At the SCAN level, Pb2HfRuO6 (lead hafnium ruthenium oxide) [Fm-3m] (remark: doubtful: the run may have ended in a false, metastable or unconverged electronic or spin state) shows a cell volume per atom of 12.9 A^3/atom.

At the r2SCAN meta-GGA level, AgSn2 intermetallic [P6/mmm] (P = 4 GPa) shows a cell volume per atom of 22.8 A^3/atom.

At the HSE06@PBE level, a 2D sheet of PtTe2 (platinum ditelluride) (under an in-plane biaxial strain of +1%) shows a theoretical minimum vertical band gap of 1.327 eV.

According to PBE+D3(BJ), TaMo3S6Se2 [Imm2] (uniaxial strain ∥ [100]: -2%) has a cell volume per atom of 18.0 A^3/atom.